Within r²SCAN, Ba2 O6 Pu1 Rb1 in P2₁/c, #14 is found to have a total magnetic moment per atom of 0.10 Bohr magnetons per atom.

C₉H₆Cl₄N₄O₂ in P1̄, #2 was studied in r2SCAN+rVV10, where its V/N equals 11.9 A^3/atom.

BaCaSb4 in Pm was studied in r2SCAN+rVV10, where its elastic constant C11 equals 53.1 GPa, its elastic constant C12 equals 27.9 GPa, its elastic constant C13 equals 22.8 GPa, its elastic constant C22 equals 76.6 GPa, its elastic constant C23 equals 27.6 GPa and its elastic constant C33 equals 52.0 GPa.

LaRuGe in P4/nmm was studied in r²SCAN, where its real part of the relative permittivity at 633 nm equals 5.7 and its imaginary part of the dielectric constant at a wavelength of 633 nm equals 20.

Au2 Cu3 Zn3 in Pmmm, #47 was studied in r²SCAN, where its minimum Cu–Zn interatomic distance equals 2.66 Å, its minimum Cu–Au interatomic distance equals 2.67 Å and its minimum Au–Zn interatomic distance equals 2.68 Å.

Co1 F6 Fe1 Na1 in P3̄1c, #163 was studied in r2SCAN+U shifted to the HSE06 gap, where its refractive index n (λ → ∞) equals 1.50, its electronic dielectric constant equals 2.24, its refractive index at 589 nm equals 1.52, its long-wavelength birefringence equals 0.049, its refractive-index anisotropy at 589 nm equals 0.055 and its νd equals 33.

Within r2SCAN+rVV10, C₁₂H₁₇ClO₃ in P1̄, #2 is found to have an energy above hull (E_hull) of 150 meV/atom, a cohesive energy of 4.60 eV atom⁻¹ and a volumetric mass density of 1.46 g/cm³.

Eu1 Ge12 Pt4 in Im3̄, #204 was studied in r²SCAN, where its europium 5d density of states at the Fermi energy per eV per europium atom equals 0.32, its europium 4f density of states at the Fermi energy per eV per europium atom equals 0.64, its platinum 5d density of states at the Fermi energy per eV per platinum atom equals 0.15, its germanium 4s density of states at the Fermi energy per eV per germanium atom equals 0.040 and its germanium 4p density of states at the Fermi energy per eV per germanium atom equals 0.54.

Within r2SCAN+rVV10, the 121Sb Mössbauer spectrum of Ge3 La8 Sb1 Te4 in R3̄m, #166 is found to have an antimony isomer shift referenced to InSb of 1.13 mm/s, an e²qQ for Sb of -1.03 mm/s, an EFG Vzz (Sb) of 2.34 ×10²¹ V/m² and an asymmetry parameter of the electric field gradient at Sb of 0.00.

Within r²SCAN, As1 F1 Mn1 Sr1 in P4/nmm, #129 is found to have a V/N of 19.4 A^3/atom.

In4 La1 Rh2 Y1 in Amm2, #38 was studied in r²SCAN, where its shear elastic modulus equals 29.1 GPa, its Young modulus equals 78.8 GPa, its Poisson's ratio (μ) equals 0.35, its volumetric mass density equals 8.25 g/cm³, its bulk modulus of elasticity equals 89.1 GPa and its universal anisotropic index equals 2.8.

Ce1 Cs1 Te2 in P6₃/mmc, #194 was studied in r2SCAN+rVV10, where its V/N equals 42.0 A^3/atom.

ZrSe2 in P-6m2 was studied in r2SCAN+rVV10 shifted to the HSE06 gap, where its no(589 nm) equals 4.33 and its refractive index nc at 589 nm equals 3.03.

Cu1 In1 Mn2 Se4 in I4̄2m, #121 was studied in r2SCAN+rVV10 shifted to the HSE06 gap, where its refractive index n (λ → ∞) equals 2.64, its electronic dielectric constant equals 6.99, its refractive index at 589 nm equals 3.07, its long-wavelength birefringence equals 0.026, its refractive-index anisotropy at 589 nm equals 0.043 and its photon energy hν at the 1 per micron onset of direct absorption equals 1.97 eV.

As6 Ba5 Ga2 in Pbam, #55 was studied in r2SCAN+rVV10, where its ⟨q_Bader⟩(Ba) equals 1.31 e, its ⟨q_Bader⟩(Ga) equals 0.47 e and its ⟨q_Bader⟩(As) equals -1.25 e.

Within HSE, Li3Mg(CO3)(PO4) in P21 is found to have a calculated smallest direct gap of 7.49 eV and a calculated band gap with SOC of 7.49 eV.

Within r²SCAN, Ba1 Ca1 Hf1 O6 Sn1 in F4̄3m, #216 is found to have a barium 5p occupation number per atom of 5.9, a mean energy of the filled barium 5p states measured from the valence band edge of -10.28 eV, a hafnium 5d occupation number per atom of 1.9, a mean energy of the filled hafnium 5d states measured from the valence band edge of -2.95 eV, a tin 5s occupation number per atom of 0.6 and a mean energy of the filled tin 5s states measured from the valence band edge of -6.32 eV.

Within r2SCAN+rVV10, rock-salt ytterbium monoselenide in Fm3̄m, #225 is found to have an ytterbium 5d occupation number per atom of 1.7, an ytterbium 4f occupation number per atom of 13.8, a centre of gravity of the occupied Yb 4f states with respect to the Fermi energy of -0.25 eV, a selenium 4p occupation number per atom of 4.5 and a centre of gravity of the occupied Se 4p states with respect to the Fermi energy of -4.30 eV.

Within r2SCAN+rVV10, SrCa2SnN in P4/mmm is found to have a hyperbolic bandwidth of 0.00 eV and an average imaginary part of the interband relative permittivity (800–2500 nm) of 10.

Within r²SCAN, Er1 Mn6 Sn6 in P6/mmm, #191 is found to have a maximum atomic-sphere spin moment excluding 4f moments of 3.63 Bohr magnetons and an altermagnetic stabilisation energy, min E_other − min EAM of -85 meV per magnetic atom.

Ge1 K1 S4 Tb1 in P2₁, #4 was studied in r2SCAN+rVV10, where its sulfur 3p occupation number per atom equals 4.7 and its mean energy of the filled sulfur 3p states measured from the valence band edge equals -1.81 eV.

Within r²SCAN, Al1 Au4 La1 Zn2 in R3̄m, #166 is found to have a ΔEf of -0.52 eV atom⁻¹.

Within r²SCAN, Sr3CaRh in C2/m is found to have a strontium 4d density of states at the Fermi energy per eV per strontium atom of 0.56, a calcium 3d density of states at the Fermi energy per eV per calcium atom of 0.31 and a rhodium 4d density of states at the Fermi energy per eV per rhodium atom of 0.19.

Fe1 Ni2 Rh1 in I4̄m2, #119 was studied in r²SCAN, where its imaginary dielectric function ε2 (interband only) at 0.5 eV equals 66, its imaginary dielectric function ε2 (interband only) at 0.75 eV equals 39, its imaginary dielectric function ε2 (interband only) at 1 eV equals 32, its imaginary dielectric function ε2 (interband only) at 1.25 eV equals 32, its imaginary dielectric function ε2 (interband only) at 1.5 eV equals 36 and its imaginary dielectric function ε2 (interband only) at 2 eV equals 34.